| crystal | system | functional | remark | result |
|---|---|---|---|---|
| CH3CH2I(ads) → CH3CHI(ads) + H(ads) on Ru(0001) with 1.3 nm⁻² of preadsorbed hexafluoroacetylacetonate | 1.59 nm² cell, hfac: hexafluoroacetylacetonate | r2SCAN+rVV10//rev-vdW-DF2 | the same calculation in rev-vdW-DF2 missed its lab check on clean surfaces' barriers; any barrier to entering the layer is left out; only an estimate, as no saddle converged; further bonds break past the saddle | E_TS − E(gas-phase reactant) -1.28 eV |
| CH3CH2I* → CH2CH2I* + H* on Rh(111) already carrying 3.0 × 10¹⁴ PF3/cm² | in-plane cell area 1.01 nm² | rev-vdW-DF2 | this method missed its lab check on clean surfaces' barriers; any barrier to entering the layer is left out; further bonds break past the saddle | E_TS − E(gas-phase reactant) -0.55 eV |
| CoCl2* → CoCl* + Cl* on Si-precovered Co/Si-terminated CoSi(100) (13.7 Si/nm²) | in-plane cell area 1.17 nm² | r2SCAN+rVV10//rev-vdW-DF2 | the same calculation in rev-vdW-DF2 missed its lab check on clean surfaces' barriers; the saddle has no imaginary mode on a rigid slab; the slab's lower magnetic state isn't used | E_TS − E(gas-phase reactant) -2.99 eV; change in apparent activation energy relative to the clean surface, both measured from the gas phase -0.31 eV |
| the reaction Ir(acac)3* → Ir(acac)2* + acac* on Ir(111) precovered with 3.7 CO per nm² | 1.61 nm² cell, acac: acetylacetonate | RPBE//rev-vdW-DF2 | any barrier to entering the layer is left out; DFT didn't follow the whole path | E_TS − E(gas-phase reactant) 4.30 eV |